First-principles data

According to r²SCAN on HSE06 geometries, Ni on Zn's site in wurtzite ZnO [P63mc] (charge 0, spin 1, about Cs symmetry, nucleus: O with 3 Zn at 1.96 to 1.97 Å and 1 Ni at 1.99 Å, 1.99 Å from the atom with the most spin) has an oxygen-17 quadrupole coupling constant (QCC) of 1.26 MHz and a ∫(ρ↑ − ρ↓) dV over the atom's Voronoi cell of 0.042 electrons. According to r²SCAN on HSE06 geometries, the C–Mg complex (C(Al)–Mg(Al)) in corundum (Al2O3) (charge +2, spin 1, about C1 symmetry, nucleus: O with 3 Al at 1.79 to 1.87 Å, 2.55 Å from the atom with the most spin) has an oxygen-17 quadrupole coupling constant (QCC) of 3.25 MHz and a ∫(ρ↑ − ρ↓) dV over the atom's Voronoi cell of 0.093 electrons. At the DD-PBE0 on HSE06 geometries level, S on O's site next to S on O's site in monoclinic HfO2 [P21/c] (charge +1, spin 1/2, on the O site with 3 Hf at a mean 2.08 Å and the O site with 3 Hf at a mean 2.08 Å, about C1 symmetry, nucleus: O with 4 Hf at 2.17 to 2.24 Å, 2.78 Å from the atom with the most spin) (remark: this charge is never the stable one; the sign means little, as η is near 1) shows an oxygen-17 quadrupole coupling constant (QCC) of -0.77 MHz. According to r²SCAN on HSE06 geometries, substitutional Mo on the Ge site (Mo(Ge)) in tetragonal GeO2 (charge 0, spin 1, about D2h symmetry, nucleus: O with 2 Ge at 1.87 Å and 1 Mo at 1.97 Å, 1.97 Å from the atom with the most spin, mean of 2 alike) has an oxygen-17 quadrupole coupling constant (QCC) of 4.75 MHz and a ∫(ρ↑ − ρ↓) dV over the atom's Voronoi cell of 0.019 electrons. At the r²SCAN on HSE06 geometries level, the N–Sc complex (N(O)–Sc(Hf)) in HfZrO4 [Pc, no. 7] (polar orthorhombic phase, Hf and Zr in alternate (001) planes, charge +1, spin 1/2, on the O site with 2 Hf and 1 Zr at a mean 2.11 Å, about C1 symmetry, nucleus: O with 2 Zr at 2.04 to 2.15 Å and 1 Hf at 2.09 Å, 2.58 Å from the atom with the most spin) shows an oxygen-17 quadrupole coupling constant (QCC) of 1.57 MHz and a ∫(ρ↑ − ρ↓) dV over the atom's Voronoi cell of 0.033 electrons. According to r²SCAN on HSE06 geometries, the Ti–F complex (Ti(Zr)–F(i)) in baddeleyite (ZrO2) (charge -2, spin 1/2, about C1 symmetry, nucleus: O with 2 Zr at 2.04 to 2.07 Å, 1 Ti at 2.13 Å and 1 F at 2.30 Å, 2.13 Å from the atom with the most spin) has an oxygen-17 quadrupole coupling constant (QCC) of 2.51 MHz and a ∫(ρ↑ − ρ↓) dV over the atom's Voronoi cell of 0.015 electrons. At the r²SCAN on HSE06 geometries level, the Ca–In complex (Ca(Ga)–In(Ga)) in β-Ga2O3 [C2/m, no. 12] (charge +1, spin 1, on the Ga site with 6 O at a mean 2.00 Å and the Ga site with 6 O at a mean 2.00 Å, about C1 symmetry, nucleus: O with 2 Ga at 1.91 to 2.08 Å and 1 Ca at 2.32 Å, with the most spin) shows an oxygen-17 quadrupole coupling constant (QCC) of -11.6 MHz and a ∫(ρ↑ − ρ↓) dV over the atom's Voronoi cell of 0.729 electrons. At the r²SCAN on HSE06 geometries level, Hf on Si's site next to S on O's site in alpha-quartz SiO2 [P3221] (charge -1, spin 1/2, about C1 symmetry, nucleus: O with 2 Si at 1.61 to 1.62 Å, 3.39 Å from the atom with the most spin) (remark: this charge is never the stable one) shows an oxygen-17 quadrupole coupling constant (QCC) of -5.15 MHz and a ∫(ρ↑ − ρ↓) dV over the atom's Voronoi cell of 0.028 electrons. At the r²SCAN on HSE06 geometries level, Hf on In's site next to interstitial O in bixbyite In2O3 [Ia-3] (charge 0, spin 1/2, on the In site with 6 O at a mean 2.19 Å, about C1 symmetry, nucleus: O with 1 Hf at 2.07 Å, 1 O at 2.09 Å and 2 In at 2.09 to 2.19 Å, 2.09 Å from the atom with the most spin) (remark: this charge is never the stable one) shows an oxygen-17 quadrupole coupling constant (QCC) of -3.74 MHz and a ∫(ρ↑ − ρ↓) dV over the atom's Voronoi cell of 0.390 electrons. According to r²SCAN on HSE06 geometries, the Si–vacancy complex (Si(Hf)–Va(O)) in hafnon (HfSiO4) (charge -1, spin 1/2, about C1 symmetry, nucleus: O with 1 Si at 1.61 Å and 1 Hf at 2.16 Å, 2.38 Å from the atom with the most spin) has an oxygen-17 quadrupole coupling constant (QCC) of 2.69 MHz and a ∫(ρ↑ − ρ↓) dV over the atom's Voronoi cell of 0.065 electrons. According to r²SCAN on HSE06 geometries, Al on Y's site next to Al on Y's site in cubic Y2O3 [Ia-3] (charge -1, spin 1/2, on the Y site with 6 O at a mean 2.28 Å and the Y site with 6 O at a mean 2.28 Å, about C1 symmetry, nucleus: O with 1 Al at 1.86 Å and 3 Y at 2.37 to 2.40 Å, 2.4 Å from the atom with the most spin) has an oxygen-17 quadrupole coupling constant (QCC) of -2.04 MHz and a ∫(ρ↑ − ρ↓) dV over the atom's Voronoi cell of 0.047 electrons.